crystal; symmetry; functional; remark; result
rhombohedral Sb (0001) on a cubic InAs (111)A substrate; -; r²SCAN+rVV10; this method failed a lab check: work of separation; work of separation 0.500 J/m²
monoclinic In6S7 (101)/InSe (0001) (P6_3/mmc) interface; -; r²SCAN+rVV10 with HSE06 band edges; -; "valence offset (film less substrate) 0.841 eV; conduction offset (film less substrate) 0.424 eV"
rhombohedral Bi (0001)/orthorhombic Cu2HgSiS4 (110) Schottky contact; -; r²SCAN+rVV10 with HSE06 band edges; this method failed a lab check: a barrier's change between two metals on one substrate; "electron barrier 0.940 eV; hole barrier 0.700 eV"
P63/mmc BN(0001) on I4/mmm Bi2O2Te(112); -; r²SCAN+rVV10 with HSE06 band edges; -; "valence offset (film less substrate) -2.57 eV; conduction offset (film less substrate) 2.74 eV"
InAlTe3; Cc; HSE06; -; "calculated least direct gap 1.86 eV; calculated band gap with spin-orbit coupling 1.43 eV"
2D heterostructure GeI2/HfSSe; -; r²SCAN+rVV10 with HSE06 band edges; this method failed a lab check: barrier for holes; hole barrier from the lower sheet into the upper 0.0702 eV
rhombohedral SrSn2As2 (0001) on a cubic MgO (100) substrate; -; r²SCAN+rVV10; -; "shortest distance across 3.44 Å; interface dipole 0.229 eV"
tetragonal AlInAs2 (112) [zincblende (110)]/cubic MgAl2O4 (110) interface; -; r²SCAN+rVV10 with HSE06 band edges; -; "valence offset (film less substrate) 3.86 eV; conduction offset (film less substrate) -2.01 eV"
trigonal PtSe2 (0001) on a tetragonal La2BiO2 (101) substrate, fit 2; -; r²SCAN+rVV10; -; "work of separation 0.809 J/m²; shortest distance across 2.97 Å; contact potential 3.08 eV"
2D heterostructure LaOCl/BiOI; -; r²SCAN+rVV10; -; "binding energy 10.5 meV/Å²; spacing 3.53 Å; interface dipole -0.00569 eV"
cubic ZnTe (110)/monoclinic Bi2Ti4O11 (201) interface; -; r²SCAN+rVV10 with HSE06 band edges; -; "valence offset (film less substrate) 1.91 eV; conduction offset (film less substrate) 0.386 eV"
tetragonal FePt (001) on a cubic Cu3TaS4 (100) substrate; -; r²SCAN+rVV10; -; "shortest distance across 2.36 Å; interface dipole -0.396 eV"
hexagonal Tl (0001) on an orthorhombic Cu3Ge (100) substrate; -; r²SCAN+rVV10; -; "work of separation 1.36 J/m²; shortest distance across 2.68 Å; contact potential -1.26 eV"
SiO2 (101) (P4_12_12) on a tetragonal TlInTe2 (100) substrate; -; r²SCAN+rVV10; -; "work of separation 1.34 J/m²; shortest distance across 2.34 Å; interface dipole 2.11 eV"
Bi2O3 (−101)/Ni (111) interface; -; r²SCAN+rVV10 with HSE06 band edges; -; electron barrier 1.46 eV
tetragonal YSi2 (001)/orthorhombic Sr3Sn2O7 (100) Schottky contact; -; r²SCAN+rVV10 with HSE06 band edges; this method failed a lab check: a barrier's change between two metals on one substrate; "electron barrier -0.0371 eV; hole barrier 4.17 eV"
cubic Ag (111)/4H SiC (11-20) Schottky contact, fit 2; -; r²SCAN+rVV10 with HSE06 band edges; this method failed a lab check: a barrier's change between two metals on one substrate; "electron barrier 1.68 eV; hole barrier 1.46 eV"
Fm-3m BaSe(100) on P-3m1 SnS2(0001); -; r²SCAN+rVV10 with HSE06 band edges; -; "valence offset (film less substrate) 1.91 eV; conduction offset (film less substrate) 2.30 eV"
Ba4O3; R-3m; r²SCAN; the crystal is unstable; energy given off on taking up solid Ni 0.25 eV per Ni atom
cubic Cu (100) on a cubic LaTe (100) substrate; -; r²SCAN+rVV10; -; "work of separation 1.64 J/m²; shortest distance across 2.67 Å; contact potential 1.74 eV"
rhombohedral PdCoO2 (0001) on a cubic Cs2PtCl6 (110) substrate, fit 2; -; r²SCAN+rVV10; -; "shortest distance across 2.29 Å; interface dipole -0.463 eV"
hexagonal SrAs (10-10)/tetragonal CuInS2 (101) interface; -; r²SCAN+rVV10 with HSE06 band edges; -; "valence offset (film less substrate) 0.393 eV; conduction offset (film less substrate) -0.224 eV"
2D heterostructure Mo0.5W0.5Te2/MoSe2; -; r²SCAN+rVV10 with HSE06 band edges; this method failed a lab check: barrier for holes; hole barrier from the lower sheet into the upper -0.631 eV
In0.1875Al0.8125As0.6875P0.3125/InP heterojunction, coherently strained to (001)-oriented InP; -; HSE06 with spin–orbit coupling; -; "electron barrier from the first layer into the second -0.310 eV; hole barrier from the first layer into the second 0.0609 eV; calculated first layer's gap 1.63 eV; calculated second layer's gap 1.38 eV"
hexagonal WC (10-10) on a tetragonal Cu2ZnSnSe4 (001) substrate, fit 3; -; r²SCAN+rVV10; this method failed a lab check: work of separation; work of separation 1.00 J/m²
tetragonal Pd4Se (100) on a cubic Si (100) substrate, fit 3; -; r²SCAN+rVV10; -; "shortest distance across 2.30 Å; interface dipole 0.273 eV"
cubic LaAlO3 (100)/tetragonal Ba4As2O (001) interface; -; r²SCAN+rVV10 with HSE06 band edges; -; "valence offset (film less substrate) -3.57 eV; conduction offset (film less substrate) 0.163 eV"
cubic PbF2 (111) on a rhombohedral SnSb2Te4 (0001) substrate; -; r²SCAN+rVV10; -; "work of separation 0.346 J/m²; shortest distance across 3.62 Å; interface dipole -0.0204 eV"
2D heterostructure CaI2/MoSeTe; -; r²SCAN+rVV10; -; "binding energy 11.1 meV/Å²; spacing 3.94 Å; interface dipole -0.0605 eV"
cubic Cu3Au (111) on a hexagonal Nb4AlC3 (0001) substrate; -; r²SCAN+rVV10; -; "work of separation 3.91 J/m²; shortest distance across 2.61 Å; contact potential 0.258 eV"
cubic RbCl (100)/orthorhombic Ag2GeO3 (001) interface; -; r²SCAN+rVV10 with HSE06 band edges; -; "valence offset (film less substrate) -2.27 eV; conduction offset (film less substrate) 2.78 eV"
hexagonal Ru2B3 (10-12) on an orthorhombic ScAlN2 (010) [wurtzite (10-10)] substrate; -; r²SCAN+rVV10; -; "shortest distance across 1.39 Å; interface dipole 2.72 eV"